Simulation summary

Formula & Symmetry & Case & Method & Remark & Result & expt. \\
\hline
CdLa & #63 & - & LAK & - & average DOS within approximately ±0.2 eV of the Fermi level 1.017 states/eV per atom; average electron speed at the Fermi level 3.461 10⁵ m/s & - \\
CdZnS$_{2}$ & #26 & - & r2SCAN & - & calculated bandgap energy 2.01 eV & - \\
Al$_{2}$Zn$_{6}$Mg$_{3}$Li & #160 & - & MACE-MPA-0 (machine-learned potential) & - & B$_{0}$ 52 GPa & - \\
BaSn2I6 & R-3m & - & rev-vdW-DF2 & - & calculated bandgap energy 1.66 eV & - \\
ferroelectric LiNbO3 & R3c & +2% biaxial strain in the (0001) plane, other dimensions held & PBEsol & - & calculated bandgap energy 3.44 eV & unstrained LiNbO3 (R3c): band gap 4.0 eV (approximate) \\
ZrCo2Sb2 & I4/mmm & - & MACE-MPA-0 (machine-learned potential) & doubtful: it relaxed to a cell whose proportions differ from the given one's by over 8% & formation enthalpy -0.13 eV/atom & - \\
TaLaO$_{4}$ & #141 & - & r2SCAN0 & - & calculated bandgap energy 7.10 eV & - \\
AgNaF$_{6}$ & #148 & - & GW (G₀W₀@HSE06) & - & calculated bandgap energy 6.07 eV & - \\
GaAlMgO$_{4}$ & #36 & - & r2SCAN+rVV10 & - & V/N 8.9 Å³/atom & - \\
Hg$_{2}$BeSTe$_{2}$ & #156 & - & r2SCAN & - & D$_{calc}$ 6.843 g/cm³; average nearest-neighbor distance 2.550 angstrom; length of lattice vector a 4.258 angstrom; cell length c 10.78 angstrom; average of the 4 shortest interatomic distances from the Be site 2.481 angstrom & - \\
Co$_{4}$Ca$_{2}$B$_{4}$ON & #65 & - & HSE06 & - & calculated bandgap energy 0.00 eV & - \\
Pb3CGe2 & I-4m2 & - & HSE06 & - & single-crystal elastic constant C33 77.92 GPa; single-crystal elastic constant C44 33.87 GPa; VRH Poisson's ratio 0.284; polycrystalline longitudinal elastic wave velocity v$_{l}$ 3.333 km s⁻¹; isotropic aggregate V$_{S}$ 1.831 km s⁻¹; Debye temperature derived from elastic moduli 202.8 K & - \\